DFT results

At the r2SCAN+U level, Fe2CuCa2BaO7 in #123 shows a bulk modulus B of 137 GPa. According to r2SCAN+U, FeCsPO5 in #2 has a bulk modulus B of 26 GPa.